| compound | space group | system | theory | WF [eV] |
|---|---|---|---|---|
| MoPd2Au2 | P-3m1 | (10-10) surface, 4.8 Å film | HSE12s | 4.75 |